compound	symmetry	method	B_0 [GPa]
InAsO4	Pbcn	r2SCAN	186
CuMg14CdO16	Pmmm	r²SCAN+U	166
LiIrIn2	Fm-3m	r²SCAN+rVV10	123
KCuCO3	Cmce	r2SCAN	34